| Formula | Space group | System | Functional | Unit cell dimension a [Å] | Lattice parameter b [Å] | Cell length c [Å] | Theoretical density [g/cm3] | Mean nearest-neighbor separation [Å] | Smallest first-neighbour distance of bismuth [Å] |
|---|---|---|---|---|---|---|---|---|---|
| BiSb3SeTe5 | Cm, no. 8 | -3% equibiaxial strain in (100) | PBE+D3(BJ) | 20.61 | 4.129 | 7.150 | 7.096 | 2.983 | 3.041 |